single Ti atom adsorbed at an A-type, square-microfaceted step of Pd(111) by RPBE (remark: the same calculation in r2SCAN+rVV10 missed its lab check on barriers; the adatom is metastable, as it's lower once it enters or rearranges the surface; the slab's magnetism may be an artefact) => EES (exchange), descent saddle relative to terrace saddle 0.130 eV